Simulation summary

We ran rMS-RPBEl on the V_{P}[0] defect in YCo2P2 (P-3m1) (30-atom cell) and found that its density of states within about 0.4 eV of the Fermi level is 0.707 states/eV per atom.

We ran r2SCAN+rVV10 on a neutral C interstitial in MgNi (P63/mmc) (36-atom cell) and found that its density of states within about 0.4 eV of the Fermi level is 0.603 states/eV per atom.

When Cl substituting for Se (site 1 of 3) in TaSn3S4Se4 (Pm) (1 in 8) is calculated with r2SCAN+D3(BJ), the density of states within about 0.4 eV of the Fermi level is 0.258 states/eV per atom.

We ran GGA-PBEsol on the Zn_{In} defect (site 1 of 3) in AuInBi (P3m1) (1 in 12) and found that its density of states within about 0.4 eV of the Fermi level is 0.387 states/eV per atom.